Calculated properties

When a free-standing slab model of the anatase (I41/amd) TiO$_{2}$ (101) surface containing 6 cation layers (2×1, bare, 2 Lu for Ti and 1 O vacancy per cell (39 Å²), dopants in the cation layer just beneath the outermost one) is calculated with r2SCAN+rVV10 (remark: not checked against measurements), the mean effective coordination number of Lu is 5.45, the mean bond length of Lu is 2.191 Å, the mean Bader charge of Lu is 2.15 e, the shortest distance from Lu to Lu is 3.36 Å, the shortest distance from Lu to O vacancy is 0.85 Å and the mean change in the bond vectors far from the dopants is 0.04 Å.